DFT results

rhombohedral aluminium trifluoride, Ru_{Al}
functional: r2SCAN
remark: the spin is unsure
μ_Ru in the PAW sphere at defect charge state q = 0: 0.89 μ_B